Simulation summary

r2SCAN meta-GGA predicts that K2PdS2 [Pbam] has a formation energy per atom of -1.1 eV atom⁻¹.